With MACE-MPA-0 (machine-learned potential), we obtain for GaAlO3 (R3c) (-1% uniaxial strain along [1-100]) a strain-induced change in total energy of 0.953 meV per atom and an applied uniaxial stress (σ > 0 for tension) of -3.298 GPa.
Calculations on rhombohedral Y2ScInN4 (R3m) (+2.4% (11-20) biaxial strain, out-of-plane dimension fixed) with PET-MAD-S 1.6+D3(BJ) (machine-learned potential) yield a strain-induced change in total energy of 19.26 meV per atom and a half-trace of the in-plane stress tensor (compression negative) of 9.265 GPa.
Calculations on Co3Pd4Ni3 (Cm) (-0.8% uniaxial strain along [100]) with PET-OMat-S (machine-learned potential) yield a strain-induced change in total energy of 0.280 meV per atom and an applied uniaxial stress (σ > 0 for tension) of -0.857 GPa.
Calculations on ceria (CeO2) (-0.5% equibiaxial strain in (001)) with PBE+D3 yield a strain-induced change in total energy of 0.908 meV per atom and a half-trace of the in-plane stress tensor (compression negative) of -1.945 GPa.
Calculations on a sheet of W3S5Se (+2.25% uniaxial strain along a shortest lattice vector) with DFT (r2SCAN) yield a strain-induced change in total energy of 6.186 meV per atom and a uniaxial stress (tension positive) of 2.955 N/m.
With rigid-ion Morse (force field), we obtain for rhombohedral Mn2ZrTiO6 (R3) (+1.2% equibiaxial strain in (0001)) (remark: not the ground state) a strain-induced change in total energy of 2.906 meV per atom and a half-trace of the in-plane stress tensor (compression negative) of 3.257 GPa.
Calculations on monoclinic AlNbO4 (-1.5% equibiaxial strain in (001)) with r²SCAN+rVV10 yield a strain-induced change in total energy of 7.034 meV per atom and a half-trace of the in-plane stress tensor (compression negative) of -6.506 GPa.
Calculations on monoclinic InGa5P3As3 (Pm) (uniaxially strained by -3% along [100]) with GFN1-xTB (tight binding) yield a strain-induced change in total energy of 5.586 meV per atom and an applied uniaxial stress (σ > 0 for tension) of -2.568 GPa.